DFT results

Within r²SCAN+rVV10+SOC, the (001) surface of Ag2CuIn4 (C2/m) (5.4 Å film) is found to have a calculated E_g of 0.00 eV. Within PET-OMat-S (machine-learned potential), I substituting for Te (3-fold site) in BiTeO4 (P1) (1 in 8) is found to have an energy of substitution of 2.81 eV. Titanium incorporated on the yttrium sublattice (Ti_Y) in Y2ScAlN4 (C2/m, No. 12) (1/8 substitution) was studied in PBEsol, where its calculated largest spacing between adjacent energy levels near the Fermi level equals 0.269 eV and its calculated energy of the lowest unoccupied state relative to the highest occupied state equals 0.000 eV. Ti5VRh6 (Immm, No. 71) was studied in BEEF-vdW (remark: doubtful: it includes the strain energy of another functional's geometry), where its enthalpy of formation equals -0.69 eV/atom.